Computed values

TiW3Co8 (P-4m2, No. 115)
functional: MACE-MPA-0 (machine-learned potential)
ΔHf: -0.04 eV per atom

Ni3Au3Sn2 (Pm, No. 6)
functional: MACE-MPA-0 (machine-learned potential)
ΔHf: -0.04 eV per atom

CoFeSe2 (P-4m2, No. 115)
functional: DFT-PBE
remark: doubtful: it includes the strain energy of another functional's geometry
ΔHf: -0.28 eV per atom

MgCdSc4O8 (F-43m, No. 216)
functional: DFT-PBEsol
ΔHf: -3.14 eV per atom

MoReS3Te (P3m1, No. 156)
functional: PBE+D3(BJ)
ΔHf: -0.55 eV per atom

BaLa2Cu2O6 (I4/mmm, No. 139)
functional: SevenNet-0 (machine-learned potential)
ΔHf: -2.27 eV per atom

Ti2Zr2MoC5 (R3m)
functional: DFT-r2SCAN
remark: doubtful: it includes the strain energy of another functional's geometry
ΔHf: -0.81 eV per atom

CdHgH3F (Amm2, No. 38)
functional: PBE+D3
remark: doubtful: it includes the strain energy of another functional's geometry
ΔHf: -0.19 eV per atom